{"formula": "Zn2NF (zinc nitride fluoride)", "sg": "I41/amd", "xc": "HSE06", "calculated smallest direct gap [eV]": 1.852}